r²SCAN gives orthorhombic ytterbium cobalt germanide YbCoGe<sub>2</sub> (space group Cmcm) a L* of 70, a CIELAB red-green coordinate a* of 8, a CIELAB b* of 5 and a CIE 1976 a,b chroma of 9.

r²SCAN predicts that TmNi2P2 (space group I4/mmm) has a L* of 72, a CIELAB red-green coordinate a* of 3, a CIELAB b* of 0.00 and a CIE 1976 a,b chroma of 3.

r²SCAN gives orthorhombic intermetallic La<sub>2</sub>Pd<sub>4</sub>In<sub>3</sub> (space group Cmce) a L* of 77, a CIELAB red-green coordinate a* of 2, a CIELAB b* of 4 and a CIE 1976 a,b chroma of 5.

r²SCAN gives cubic intermetallic Hf<sub>2</sub>MnCo (space group Fm-3m) a L* of 75, a CIELAB red-green coordinate a* of 1, a CIELAB b* of -1 and a CIE 1976 a,b chroma of 2.

r²SCAN gives CsCl-type MgTb a L* of 80, a CIELAB red-green coordinate a* of 2, a CIELAB b* of -1 and a CIE 1976 a,b chroma of 3.

r²SCAN predicts that tetragonal Au<sub>5</sub>GeBi (space group P4/mmm) has a L* of 84, a CIELAB red-green coordinate a* of -1, a CIELAB b* of 2 and a CIE 1976 a,b chroma of 2.

r²SCAN predicts that hexagonal calcium gold silicide CaAuSi (space group P6<sub>3</sub>/mmc) has a L* of 76, a CIELAB red-green coordinate a* of 6, a CIELAB b* of -6 and a CIE 1976 a,b chroma of 8.

r²SCAN gives orthorhombic copper gallium sulfide Cu<sub>2</sub>GaS<sub>3</sub> (space group Imm2) a L* of 41, a CIELAB red-green coordinate a* of -3, a CIELAB b* of -11 and a CIE 1976 a,b chroma of 12.